First-principles data

We ran r2SCAN + SOC on C$_{8}$H$_{8}$Ag$_{2}$N$_{4}$O$_{5}$S [P$\bar{1}$] and found that its valence-band spin-splitting energy is 0.00 meV, its coefficient α of the SOC-induced valence-band spin splitting is 0.00 eV Å, its conduction-band spin splitting Δ$_{c}$ is 0.00 meV and its conduction-band spin-splitting coefficient α is 0.00 eV Å.
We ran r2SCAN on Gd$_{3}$Ni$_{2}$Rh$_{2}$Si$_{4}$ [Immm] and found that its number of electrons in occupied 5d states per Gd atom is 2.1, its occupied Gd 5d band center relative to the Fermi level is -2.63 eV, its number of electrons in occupied 4f states per Gd atom is 7.1, its occupied Gd 4f band center relative to the Fermi level is -5.04 eV, its number of electrons in occupied 3d states per Ni atom is 8.9 and its occupied Ni 3d band center relative to the Fermi level is -1.99 eV.
We ran r2SCAN+U on iron(III) phosphite (Fe$_{2}$(HPO$_{3}$)$_{3}$) [P6$_{3}$/m] and found that its V$_{zz}$ at the P nucleus is -2.62 ×10²¹ V/m² and its η$_{Q}$(P) is 0.29.
When CoS$_{4}$V$_{2}$ [C2/m] is calculated with r2SCAN, the average QTAIM charge of Co is 0.93 e, the average QTAIM charge of V is 1.51 e and the average QTAIM charge of S is -0.99 e.